compound  space group  system  functional  remark  orientationally averaged effective hole mass (harmonic average) [m_e]
Te2P2O9  Cc  ε_[100] = +0.5%, uniaxial  DFT (PBE)  -  2.441
H4NF  P63mc  +1% (0001) biaxial strain  DFT (r2SCAN)  doubtful  7.221